DFT results

When the reaction Rh(acac)(cod)* → Rh(cyclo[CH2CH2CHCHCH2CHCHCH])(acac)* + H* on Rh(211) precovered with 7.3 CO per nm² (1.78 nm² cell, acac: acetylacetonate, cod: 1,5-cyclooctadiene) is calculated with optB88-vdW//rev-vdW-DF2 (remark: the same calculation in rev-vdW-DF2 missed its lab check on clean surfaces' barriers; it binds differently on the clean surface), the coverage-induced shift of the transition-state energy from its clean-surface value, both relative to the gas phase is 2.42 eV. When the reaction Mo(CH2CHCH2)Cp(CO)2* → Mo(CH2CHCH2)(CO)2* + (Cp)* on Mo(321) precovered with 1.8 (Cp) per nm² (1.67 nm² cell) is calculated with r²SCAN+rVV10//rev-vdW-DF2 (remark: the same calculation in rev-vdW-DF2 missed its lab check on clean surfaces' barriers; the barrier may be far too high, as the path may not begin at the reactant's lowest pose; a lower path, on which other bonds change too, may exist; the clean surface was searched harder than the layer; only an estimate, as no saddle converged), the coverage-induced shift of the transition-state energy from its clean-surface value, both relative to the gas phase is 5.11 eV. When the reaction Ir(MeCp)(cod)* → Ir(cyclo[C(CH2)CHCHCHCH])(cod)* + H* on Ir(211) precovered with 1.1 (MeCp) per nm² (1.82 nm² cell, cod: 1,5-cyclooctadiene) is calculated with r²SCAN+rVV10//rev-vdW-DF2 (remark: the same calculation in rev-vdW-DF2 missed its lab check on clean surfaces' barriers; it binds differently on the clean surface), the coverage-induced shift of the transition-state energy from its clean-surface value, both relative to the gas phase is 0.51 eV. When MoBr4* dissociation into MoBr3* and Br* on Si-terminated Mo3Si(110) with 5.9 preadsorbed I atoms per nm² (1.35 nm² cell) is calculated with optB88-vdW//rev-vdW-DF2 (remark: the same calculation in rev-vdW-DF2 missed its lab check on clean surfaces' barriers; the clean surface was searched harder than the layer; it binds differently on the clean surface), the coverage-induced shift of the transition-state energy from its clean-surface value, both relative to the gas phase is 3.30 eV. When the reaction Ru(C2H5)Cp(CO)2* → Ru(C2H5)(CO)2* + (Cp)* on Ru(10-15) precovered with 8.9 NH per nm² (1.69 nm² cell) is calculated with RPBE//rev-vdW-DF2 (remark: the barrier may be too high, as the path starts above the reactants' lowest state; only an estimate, as no saddle converged; it binds differently on the clean surface; the clean surface's value is doubtful), the coverage-induced shift of the transition-state energy from its clean-surface value, both relative to the gas phase is 3.72 eV. When the reaction Co(iPr-dad)2* → Co(CH3CH(CH3)NCHCNCH(CH3)CH3)(iPr-dad)* + H* on Co/Si-terminated CoSi(100) precovered with 2.6 CH3 per nm² (1.56 nm² cell, iPr-dad: 1,4-diisopropyl-1,4-diazabutadiene) is calculated with RPBE//rev-vdW-DF2, the coverage-induced shift of the transition-state energy from its clean-surface value, both relative to the gas phase is 0.48 eV. When the reaction RuCl4* + H* → RuCl3* + HCl* on Ru/Si-terminated CsCl-type RuSi(110) precovered with 12.3 H per nm² (0.97 nm² cell) is calculated with optB88-vdW//rev-vdW-DF2 (remark: the same calculation in rev-vdW-DF2 missed its lab check on clean surfaces' barriers; the clean surface's value is doubtful), the coverage-induced shift of the transition-state energy from its clean-surface value, both relative to the gas phase is 2.02 eV. We ran RPBE//rev-vdW-DF2 on the reaction AlH3(N(CH3)3)* → AlH2(N(CH3)3)* + H* on Al/Ni-terminated NiAl(110) precovered with 3.7 (Cp) per nm² (1.64 nm² cell) (remark: the layer rearranges into a higher form than its reference, and a lower one may exist; the clean surface's cell may differ in width) and found that its coverage-induced shift of the transition-state energy from its clean-surface value, both relative to the gas phase is 1.19 eV. We ran r²SCAN+rVV10//rev-vdW-DF2 on dissociation of adsorbed SiH3Cl into SiH3* and Cl* on Si-terminated CoSi2(111) bearing 3.4 acetylacetonate per nm² (1.49 nm² cell, acac: acetylacetonate) (remark: the same calculation in rev-vdW-DF2 missed its lab check on clean surfaces' barriers; the layer has a lower arrangement that the search missed; the surface itself rearranges; the layer rearranges into a higher form than its reference, and a lower one may exist; only an estimate, as no saddle converged; the clean surface's cell may differ in width; it binds differently on the clean surface) and found that its coverage-induced shift of the transition-state energy from its clean-surface value, both relative to the gas phase is -0.01 eV.